Simulation summary

TiWCu (P4/nmm)
functional: AM05
theoretical band gap: 0.00 eV